First-principles data

| Crystal | Symmetry | System | Functional | Remark | Formation energy [eV] |
|---|---|---|---|---|---|
| In4P2AsSb | P-4m2 | neutral As-on-P antisite defect, relative to the pure elements, supercell of 32 atoms | optB88-vdW | doubtful: it includes the strain energy of another functional's geometry | 0.0 |
| Hf2Nb4CN5 | P3m1 | neutral Nb-site vacancy (site 4 of 4), relative to the pure elements, supercell of 48 atoms | r2SCAN+SOC | doubtful: it includes the strain energy of another functional's geometry | 2.6 |
| YNi3Si3 | I4/mmm | neutral Si-site vacancy (4-fold site), relative to the pure elements, supercell of 28 atoms | MACE-MPA-0 (machine-learned potential) | - | 2.1 |
| TaNbRu4Co2 | P4/mmm | neutral Nb-on-Ta antisite, 32-atom cell, from the pure elements | DFT-PBEsol | - | 0.2 |
| Fe3Co4 | I4/mmm | neutral Co-site vacancy (14-fold site), 35-atom supercell, Fe-rich conditions | DFT-PBEsol | - | 1.6 |
| NiAgS4 | P2/c | neutral Ag-site vacancy, relative to the pure elements, supercell of 24 atoms | DFT-r2SCAN | - | 0.8 |
| Mg5In6Al | Immm | neutral Al-on-Mg antisite (site 3 of 3), 36-atom cell, from the pure elements | DFT-HSE06 | doubtful: it includes the strain energy of another functional's geometry | 0.6 |
| Ba2Au3InGa4 | P-4m2 | neutral Ga-on-Au antisite defect (4-fold site), relative to the pure elements, supercell of 30 atoms | DFT (LDA) | doubtful: it includes the strain energy of another functional's geometry | 0.0 |
| SrPtNiGa2 | P4/nmm | neutral Sr self-interstitial, relative to the pure elements, supercell of 30 atoms | N12 | doubtful: it includes the strain energy of another functional's geometry | 3.1 |
| MoCuAl2 | Cmmm | neutral N interstitial, 32-atom cell, from the pure elements | DFT (LDA) | doubtful: it includes the strain energy of another functional's geometry | -1.2 |
| NaTlS3 | Cm | neutral Na-site vacancy, relative to the pure elements, supercell of 30 atoms | optPBE-vdW | doubtful: it includes the strain energy of another functional's geometry | 2.4 |
| Ag2CuSiS4 | I-4 | neutral Cu-site vacancy, relative to the pure elements, supercell of 32 atoms | DFT (LDA) | doubtful: it includes the strain energy of another functional's geometry | 1.6 |
| Ir7Zn | Fm-3m | neutral Ir-site vacancy (next to 12 Ir), 32-atom supercell, Zn-rich conditions | r2SCAN+SOC | doubtful | 2.7 |
| Ta2W3MoN6 | P3m1 | neutral N-site vacancy (next to 4 W), relative to the pure elements, supercell of 48 atoms | DFT-HSE06 | doubtful: it includes the strain energy of another functional's geometry | 0.4 |
| Nb2Ru | P-3m1 | neutral Nb-site vacancy (next to 3 Nb and 5 Ru), 54-atom supercell, Ru-rich conditions | AM05 | doubtful: it includes the strain energy of another functional's geometry | 3.1 |
| RuCuAl4 | P4/mmm | neutral Ru-on-Al antisite defect, relative to the pure elements, supercell of 24 atoms | DFT-r2SCAN | - | 1.1 |
| SnGe10Si | P3m1 | neutral Sn-site vacancy, relative to the pure elements, supercell of 48 atoms | rev-vdW-DF2 | doubtful: it includes the strain energy of another functional's geometry | 0.4 |
| W8Mo | I4/mmm | neutral N interstitial, 27-atom supercell, W-rich conditions | rev-vdW-DF2 | doubtful: it includes the strain energy of another functional's geometry | 1.0 |
| BaAgAlGe2 | I-4m2 | neutral Al-on-Ag antisite defect, relative to the pure elements, supercell of 25 atoms | SevenNet-0 (machine-learned potential) | - | -0.1 |
| VMo3N4 | P-6m2 | neutral H interstitial, 32-atom cell, from the pure elements | TPSS | doubtful: it includes the strain energy of another functional's geometry | 1.2 |
| Al4P2AsSb | Amm2 | neutral As-on-Sb antisite defect, relative to the pure elements, supercell of 48 atoms | r2SCAN+D4 | doubtful: it includes the strain energy of another functional's geometry | -1.1 |
| SbGaTe3 | P-1 | neutral Ga-on-Te antisite defect (site 3 of 3), relative to the pure elements, supercell of 30 atoms | r2SCAN+D3(BJ) | - | 0.8 |
| NbFeRh6 | P4/mmm | neutral Fe-on-Nb antisite defect, relative to the pure elements, supercell of 32 atoms | DFT-PBEsol | - | 2.2 |
| ScInGaN3 | P3m1 | neutral Ga-site vacancy (site 2 of 2), relative to the pure elements, supercell of 36 atoms | r2SCAN+D3(BJ) | - | 6.5 |